PBEsol gives diffusion of the pair of substitutional S and a vacancy on Ni sites along the Σ5 (310)[001] symmetric tilt grain boundary in fluorite NiSi2 (remark: not checked against measurements; the defect's lowest form includes an antisite, and might come apart) an E_seg relative to the same defect in bulk NiSi₂ (negative = bound) of -2.65 eV.